## YAg₂Ga₂ in I4/mmm, no. 139, same cell size and shape as YAg₂Si₂
DFT-r2SCAN results
elastic stiffness c33: 159.9 GPa
elastic stiffness c44: 48.87 GPa
Voigt-Reuss-Hill Poisson ratio ν_VRH: 0.382

## Pt₂AgIn₄ in R3̄m, no. 166, same cell size and shape as Ni₂AgIn₄
DFT-r2SCAN results
elastic stiffness c33: 232.4 GPa
elastic stiffness c44: 46.78 GPa
Voigt-Reuss-Hill Poisson ratio ν_VRH: 0.441

## SrCuZnGe₂ in I4̄m2, no. 119
DFT-PBEsol results
elastic stiffness c33: 134.0 GPa
elastic stiffness c44: 47.63 GPa
Voigt-Reuss-Hill Poisson ratio ν_VRH: 0.244
longitudinal wave velocity of the polycrystalline aggregate: 4.569 km s⁻¹
transverse acoustic velocity vT in polycrystalline form: 2.660 km s⁻¹
Debye temperature derived from elastic moduli: 331.1 K

## ordered Si₀.₅Sn₀.₅ in P3m1, no. 156
DFT-HSE06 results
elastic stiffness c33: 139.2 GPa
elastic stiffness c44: 36.21 GPa
Voigt-Reuss-Hill Poisson ratio ν_VRH: 0.228
Vickers hardness HV from an empirical formula: 6.463 GPa
longitudinal wave velocity of the polycrystalline aggregate: 5.194 km s⁻¹
transverse acoustic velocity vT in polycrystalline form: 3.082 km s⁻¹

## Hg2Zn5S7 in I-4m2
DFT-PBEsol results
elastic stiffness c33: 98.75 GPa
elastic stiffness c44: 36.65 GPa
Voigt-Reuss-Hill Poisson ratio ν_VRH: 0.335
longitudinal wave velocity of the polycrystalline aggregate: 4.487 km s⁻¹
transverse acoustic velocity vT in polycrystalline form: 2.238 km s⁻¹
Debye temperature derived from elastic moduli: 271.8 K

## CsAgCdS₂ in I4̄m2, no. 119
BLYP results
elastic stiffness c33: 33.00 GPa
elastic stiffness c44: 6.42 GPa
Voigt-Reuss-Hill Poisson ratio ν_VRH: 0.301
longitudinal wave velocity of the polycrystalline aggregate: 2.773 km s⁻¹
transverse acoustic velocity vT in polycrystalline form: 1.480 km s⁻¹
Debye temperature derived from elastic moduli: 158.3 K

## Al6P3AsSb2 in P3m1, on the lattice of Ga6P3AsSb2
DFT-r2SCAN results
elastic stiffness c33: 155.7 GPa
elastic stiffness c44: 36.94 GPa
Voigt-Reuss-Hill Poisson ratio ν_VRH: 0.264
longitudinal wave velocity of the polycrystalline aggregate: 6.273 km s⁻¹
transverse acoustic velocity vT in polycrystalline form: 3.551 km s⁻¹
Debye temperature derived from elastic moduli: 410.9 K

## zirconium(IV) selenide in R3̄m, no. 166
vdW-DF2 results
elastic stiffness c33: 27.92 GPa
elastic stiffness c44: 2.08 GPa
Voigt-Reuss-Hill Poisson ratio ν_VRH: 0.303